Nb-W-Mo compound Nb₂WMo (space group P4/mmm, #123) by r2SCAN meta-GGA -> density of states within about 0.2 eV of the Fermi level 0.597 states/eV per atom, mean Fermi velocity 7.434 10⁵ m/s, shear modulus (Hill average) 77.18 GPa, Young's modulus (Hill average) 208.7 GPa, elastic constant C11 396.9 GPa, elastic constant C12 157.4 GPa
NbW6Mo (space group P4/mmm) by SevenNet-l3i5 (machine-learned potential) -> bulk modulus 272 GPa
BeCdHgTe₃ (beryllium cadmium mercury telluride) (space group P3m1, #156) by GGA-PBEsol -> elastic constant C13 31.38 GPa, elastic constant C33 88.40 GPa, elastic constant C44 15.98 GPa, Poisson's ratio (Hill average) 0.331, longitudinal speed of sound in a polycrystal 3.252 km/s, transverse speed of sound in a polycrystal 1.633 km/s
Mg₂PdO₄ (magnesium palladium oxide) (space group Cmmm, #65) by HSE06 hybrid DFT -> formation energy -1.83 eV/atom
Co-Cu-Ni compound Co₂Cu₅Ni₅ (space group C2/m, #12), under biaxial strain of -0.75% in the (001) plane by PET-OMat-S (machine-learned potential) -> volume 11.1 Å³/atom
Rb₄KH₅ (rubidium potassium hydride) (space group R-3m, #166) by TPSS (remark: doubtful: it includes the strain energy of another functional's geometry) -> formation energy -0.20 eV/atom
Be₂F₃I (space group Cm, #8) by HSE06+D3 -> volume 20.2 Å³/atom
Sc-Zr-V-Bi compound Sc₃Zr₃VBi₂ (space group P-62m, #189) by r2SCAN meta-GGA -> calculated band gap 0.00 eV
Cr-Ru compound Cr₂Ru (space group Fd-3m, #227) by AM05 -> density of states within about 0.2 eV of the Fermi level 0.767 states/eV per atom
TiPtO₄ (titanium platinum oxide) (space group Imm2, #44) by DFT-LDA -> density of states within about 0.4 eV of the Fermi level 0.180 states/eV per atom
W-Fe-Ir compound WFeIr₂ (space group P4/mmm, #123), lattice parameters set to NbFeIr₂ values by HSE06 hybrid DFT -> calculated band gap 0.00 eV
La₄PtSeS₂ (space group Imma, #74), Imma-type order, 62% pairs of dissimilar atoms by r2SCAN meta-GGA -> formation energy -2.07 eV/atom
Nb₉AsO₂₅ (space group P4/n, #85), +3% uniaxial strain parallel to [110] by GGA-PBEsol -> electron effective mass 1.03 m_e
U-Ti compound U₂Ti (space group P6/mmm, #191) by HSE06 hybrid DFT -> calculated band gap 0.00 eV
Pd₉Pb₂Ge (palladium lead germanide) (space group P-3m1, #164) by r2SCAN meta-GGA -> volume 16.3 Å³/atom
CrTa₄NbC₆ (chromium tantalum niobium carbide) (space group P2/m, #10) by HSE06 hybrid DFT -> formation energy -0.58 eV/atom
Fe-Rh-Al compound FeRh₂Al₃ (space group P4/mmm, #123), shear strain of +5.4% between the [100] and [001] directions by HSE12s -> density of states within about 0.2 eV of the Fermi level 0.145 states/eV per atom
InGa₄AsPSb₃ (space group P1, #1) by MACE-MPA-0 (machine-learned potential) -> formation energy -0.19 eV/atom
Pb3C (space group Cmme) by GGA-PBEsol -> formation energy 0.92 eV/atom
MgBi₂Te₄ (magnesium bismuth telluride) (space group R-3m, #166) by optPBE-vdW -> lowest optical phonon at the zone centre (negative if imaginary) 27.41 cm⁻¹
Mn-Fe-Hf-Ga compound MnFeHfGa₂ (space group I-4m2, #119) by r2SCAN meta-GGA -> density of states within about 0.2 eV of the Fermi level 0.641 states/eV per atom, spin polarisation near the Fermi level -7.85 %, largest spin moment on one atom 3.257 μB, orbital moment of the most magnetic element -0.005 μB
Ti3MoCo4 (space group R-3m) by GGA-PBEsol -> density of states within about 0.2 eV of the Fermi level 1.056 states/eV per atom, spin polarisation near the Fermi level 5.87 %, largest spin moment on one atom 1.183 μB
K2TaBr6 (space group Fm-3m) by DFT-LDA -> volume 28.4 Å³/atom
CuNbO₃ (copper niobium oxide) (space group P2₁/c, #14), under biaxial strain of -0.8% in the (100) plane by GGA-PBEsol -> onset of strong absorption (10 per μm) 1.480 eV, reflectance at 589 nm 36.70 %, refractive index at 589 nm 3.316, extinction coefficient at 589 nm 1.526, refractive index at 193 nm 1.878, extinction coefficient at 193 nm 1.480
C₁₂H₁₆Cl₂AuN₄O₂ (space group P-1, #2) by r2SCAN+D3(BJ) -> density 2.319 g/cm³, mean distance to the nearest neighbour 1.243 Å, lattice constant a 3.798 Å, lattice constant b 7.918 Å, lattice constant c 12.44 Å, mean distance from the Au site to its 2 nearest neighbours 2.099 Å
La-Co-Rh-Pt compound LaCoRhPt₃ (space group Imma, #74) by GGA-PBEsol (remark: not the ground state; doubtful: two programs disagree under PBEsol) -> magnetic moment 0.21 μB/atom
Zr₂Ti₂Fe₂As₃ (zirconium titanium iron arsenide) (space group Imm2, #44) by GGA-PBEsol -> volume 15.2 Å³/atom
Mg-Ni-Au compound Mg₃NiAu₂ (space group P4/mmm, #123) by DFT-LDA -> density of states within about 0.2 eV of the Fermi level 0.350 states/eV per atom
Cu₄In₂Al₂S₆TeSe (space group P1, #1), at p = 0.5 GPa by r2SCAN meta-GGA -> electron effective mass 0.18 m_e
Ta-Ru-Co-Al compound TaRuCoAl (space group Pmmm, #47) by r2SCAN meta-GGA -> magnetic moment 0.25 μB/atom
HfZr₂VN₄ (hafnium zirconium vanadium nitride) (space group C2, #5), NSP calculation by r2SCAN+rVV10 -> density of states within about 0.4 eV of the Fermi level 0.450 states/eV per atom
Mg₄S₂I₃Br (space group Cm, #8) by rVV10 -> calculated smallest direct gap 2.297 eV